Computed values

PBEsol ΔSCF on HSE06 geometries predicts that an added O atom (bonded to 1 H at 0.99 Å and 1 Si at 1.64 Å with an angle of 115°; 0.8 Å into the amorphous HfO2 from the interface) at a Si dangling bond (backed by three Si) with added OH (charge 0; 0.5 Å into the amorphous HfO2 from the interface) in a stack of HfO2/Si(001) interface (remark: atoms' shifts narrowly missed their lab check; one small model of the interface) has a ΔE_B(O 1s) referenced to the average line position inside the a-HfO2 layer without the defect of 0.62 eV, a ΔE_init(O 1s) relative to the mean binding energy inside defect-free a-HfO2 of 0.22 eV and an O 1s final-state shift, referenced to the mean peak position in the interior of the pristine amorphous HfO2 of 0.40 eV. r2SCAN+rVV10 on rev-vdW-DF2 geometries gives an ordered monolayer of the carboxylic acid C9H18O2 (R-COOH → RCOO* + H*, R = octyl, H* on a surface anion) on bare tetragonal SrTiO3(001), TiO2-ended (4.95 molecules per nm², 3 per cell) (remark: this kind of calculation missed its lab check; such changes were mostly too negative) a surface-dipole contribution to the work function change on coating (vacuum-level step, no band bending) of -0.67 eV. HSE06 on r2SCAN geometries predicts that an O atom (bonded to 2 In, 1 Ga and 1 Zn; 3.37 Å from the defect) at an O vacancy (charge 0; the missing O was bonded to 3 In and 1 Ga; nearest metals Ga at 1.5 Å, In at 2.2 Å, In at 2.2 Å, In at 2.8 Å and In at 3.6 Å) in amorphous In-Ga-Zn oxide (In:Ga:Zn = 10:1:1) (remark: such values missed their lab check; a learned potential made the glass; the structure isn't a minimum in HSE06; includes a lasting rearrangement of the glass) has a ¹⁷O quadrupolar coupling constant C_Q of 2.24 MHz. LAK on r2SCAN geometries predicts that an O atom (bonded to 2 In and 2 Zn; to 3 In and 1 Zn without the defect; 2.80 Å from the defect) at interstitial H (charge -1; as a hydroxyl; nearest metals Ga at 2.3 Å, Zn at 2.6 Å, In at 2.7 Å, Ga at 2.7 Å and Ga at 3.0 Å) in amorphous phase of In-Ga-Zn-O with 3:2:1 cation stoichiometry (remark: such values missed their lab check; a learned potential made the glass; it may ionize in a larger cell; metals trap two of the electrons, and in HSE06 such forms are almost never as stable as charge +1) has a ¹⁷O quadrupolar coupling constant C_Q of 2.59 MHz. HSE06 on r2SCAN geometries gives an O atom (bonded to 4 In; 3.60 Å from the defect) at an O vacancy with one H 2.6 Å away (charge -1; as H on metal; the missing O was bonded to 2 In and 1 Zn; the metals nearest to the vacant site are In at 1.5 Å, In at 1.9 Å, Zn at 3.3 Å, Zn at 3.4 Å and Zn at 3.5 Å) in underdense amorphous InGaZnO4 of density 5.53 g/cm³ (remark: such values missed their lab check; a learned potential made the glass; the structure isn't a minimum in HSE06; metals trap two of the electrons, and in HSE06 such forms are almost never as stable as charge +1) a ¹⁷O quadrupolar coupling constant C_Q of 2.29 MHz. DFT-PBEsol gives tetragonal (P42/nmc) ZrO2 with Y on 12.5% of the cation sites and compensating vacancies on 3.12% of the O sites (clamped to the polar phase's (111) plane at -2% biaxial strain, in its own lowest orientation, one quasi-random Zr28Y4O62 cell) (remark: the same calculation in r2SCAN+rVV10 missed its lab check) an energy relative to the antipolar Pbca film of -46.2 meV per formula unit. DFT-HSE06 predicts that O vacancy with added H near the amorphous HfO2/amorphous InGaZnO4 interface (2.0 Å into the amorphous InGaZnO4 from interface 2) (remark: one site in one model; the passivant doesn't stay bonded at the defect; its depth differs with its charge) has a net spin magnetic moment in charge state +1 of 0.00 Bohr magnetons, a closest-neighbor bond length of the H atom, to O, charge state +1 of 0.993 angstrom and an IAO charge of the H atom, charge state +1 of 0.37 e. rev-vdW-DF2 predicts that the surface dissociation step CH3NCH2* + * → CH3NCH* + H* on Al/Ru-terminated RuAl(110) (remark: not checked against measurements) has a reaction energy for separately adsorbed reactants and products of -0.57 eV. harmonic transition-state theory on rev-vdW-DF2 gives HCOOH* → CHOH* + O* on ethylbenzene-precovered Mo(321) (1.2 molecules/nm²) (1.67 nm² cell, PhEt: ethylbenzene) (remark: this method missed its lab check on clean surfaces' barriers) a log₁₀ of the forward rate constant k_f (s⁻¹) at 200 °C of 8.7, a log₁₀ of the forward rate constant k_f (s⁻¹) at 300 °C of 9.5, a log₁₀ of the forward rate constant k_f (s⁻¹) at 400 °C of 10.0 and a base-10 logarithm of the per-site reverse rate constant in s⁻¹ at 300 °C and unit coverages of -1.3. rev-vdW-DF2 predicts that the elementary step Pt(cod)(ads) + O(ads) → Pt(cyclo[CH2CH2CHCHCH2CHCHCH])(ads) + OH(ads) on Pt(111) (cod: 1,5-cyclooctadiene) has a C-H bond length in the transition state (breaking bond) of 1.51 angstrom, a H–O distance in the transition state, forming bond of 1.13 angstrom, an imaginary frequency of the transition state (magnitude, rigid slab) of 895 cm⁻¹, a net Bader charge of the adsorbate at the transition state of -0.07 e and a ΔZPE‡ (forward) of -0.19 eV. rev-vdW-DF2 gives the reaction Co(EtCp)2* → Co(EtCp)* + (EtCp)* on Si-terminated CoSi2(111) precovered with 5.4 Cl per nm² (1.49 nm² cell) (remark: this method missed its lab check on clean surfaces' barriers; the saddle has no imaginary mode on a rigid slab; DFT didn't follow the whole path; the saddle is mainly another motion than the bond's breaking; the clean surface's value is doubtful) a TS energy shift, covered minus clean surface, gas-referenced of -0.44 eV. DFT (LDA) gives ZrO2:(Zn,Mo) in the polar Pca2₁ phase, on 6.25% and 6.25% of cation sites respectively (stress-free, one quasi-random Zr28Zn2Mo2O64 cell, lowest unconstrained path found for polarization reversal in 32 formula units) (remark: not checked against measurements; the saddle is unconfirmed; its saddle is one of uniform reversal) a ferroelectric switching barrier of 14.1 meV per formula unit.